First-principles data

compound	system	functional	remark	result
O-deficient site (V_O) with added F close to the a-La2O3/a-SiO2 interface	1.8 Å deep in a-La2O3, measured from interface 1	HSE06	one site in one model; the defect moves or rebonds away from this site; a lower structure may be missing; includes a wider rearrangement of the stack; not checked against measurements	binding energy (positive if bound) relative to a free F atom (charge +2 before and after) 3.65 eV; binding energy (positive if bound) relative to a free F atom (Fermi level at mid-gap of amorphous La2O3) 5.13 eV
Si dangling bond with three N back-bonds plus an added F atom near the interface between Si3N4 and the polar faces of GaN	5.1 Å deep in a-Si3N4 on N-face GaN (000-1), interface 2	HSE06	one site in one model; the site was built around H, so may be tight; a lower structure may be missing; not checked against measurements	binding energy (positive if bound) relative to a free F atom (charge 0 before and after) 6.49 eV; binding energy (positive if bound) relative to a free F atom (Fermi level at the VBM of GaN) 4.89 eV; binding energy (positive if bound) relative to a free F atom (Fermi level at mid-gap of GaN) 6.49 eV; binding energy (positive if bound) relative to a free F atom (Fermi level at the CBM of GaN) 6.19 eV